First-principles data

When interstitial H in the near-interface region of the HfO2/GaN(0001) system (0.1 Å into GaN from interface 2, N face (000-1) of GaN against HfO2, bonded to 1 N at charge +1 and to 2 Hf at charge -1) is calculated with hybrid DFT (HSE06) (remark: one site in one model; one charge is only metastable; the H stays a proton, with its electrons on the stack's own atoms; this method missed its lab check; includes rebonding), the ET,vert(0→+1) − EV(GaN) is 2.25 eV, the relaxation energy after the vertical transition from charge 0 to +1 is 1.58 eV and the offset ΔQ of the potential energy minima in the configuration coordinate diagram, +1/0 is 15.4 amu^½ Å. We ran r²SCAN+rVV10 on the band of the skeletal bend at CH bonded to two C and Ru (mixed with the antisymmetric Ru-C stretch of CH bonded to two C and Ru; the 3rd highest in wavenumber of 4 such; 2 modes per cell) at the reacting site after the step RuCp2 → C10H9Ru* + H* (RuCp2 dissociates at a C-H bond of a ring) on bare ruthenium (0001) substrate (slab model with a cell area of 1.0 nm²) (remark: not checked against measurements; the product may have lower forms) and found that its integrated IR absorption intensity per cell, polarised along the surface normal is 0.1 km/mol.